DFT results

| formula | space group | functional | volume per atom [Å3/atom] |
|---|---|---|---|
| La4 Sn1 | Imma | DFT (r2SCAN) | 32.4 |
| Co1 Hf6 In2 | P-62m | DFT (r2SCAN) | 20.8 |
| Au11 Cu4 Zn9 | Cmmm | DFT (r2SCAN) | 15.3 |
| RbKTi4(PO4)6 | R-3 | DFT (r2SCAN) | 13.0 |
| B1 Ir3 Mg1 | P-62m | DFT (r2SCAN) | 13.4 |
| Cu4 Y3 Zn4 | Immm | DFT (r2SCAN) | 17.7 |
| Al1 Hf1 Sc6 | P4/mmm | DFT (r2SCAN) | 23.1 |
| MgFe2RuC | P4/mmm | DFT (r2SCAN) | 12.2 |
| RaSrAm2O6 | P21/m | DFT (r2SCAN) | 16.5 |
| Hf2CoNi | Fm-3m | DFT (r2SCAN) | 15.8 |
| Au1 Cu1 Ti2 | P4mm | DFT (r2SCAN) | 15.5 |
| Ti1 W1 | Pmma | DFT (r2SCAN) | 16.2 |
| Sr(OH)Br·4H2O | P-1 | r²SCAN+rVV10 | 10.2 |
| Al6 Cu6 Zr1 | Immm | DFT (r2SCAN) | 13.8 |
| F6 Na2 V1 | C2/m | r²SCAN+U | 12.6 |
| Ba1 Ga12 Pt6 | R-3m | DFT (r2SCAN) | 17.5 |
| Al3 Ba1 Cu2 | Cmcm | DFT (r2SCAN) | 19.1 |
| Cr1 O8 P2 Y1 | P-3m1 | r²SCAN+U | 11.9 |
| F6 Ni1 Pu1 | R-3 | r²SCAN+U | 14.6 |
| C8H18N2NiP2S2 | P21/c | r²SCAN+rVV10 | 10.4 |
| F2 Mg1 Mn1 O8 P2 V1 | P-1 | r²SCAN+U | 11.8 |
| Au2Be | I4/mmm | DFT (r2SCAN) | 14.3 |
| In3 Se6 Sn1 | P2₁/m | r²SCAN+rVV10 | 25.6 |
| Ce2 Rb2 Se6 Ti1 | C2/m | r²SCAN+rVV10 | 32.3 |